[r2SCAN meta-GGA] TcNi₂B₂ [Pmmn], (0 0 1) face, without spin polarization: WF = 4.4 eV
[r2SCAN meta-GGA] MnTaN [P4/nmm], (001) surface: WF = 3.5 eV